Computed values

| Crystal | System | Functional | Theoretical band gap [eV] |
|---|---|---|---|
| macedonite (lead titanate) | +2.4% (001) biaxial strain | GW (G0W0@PBE) | 3.35 |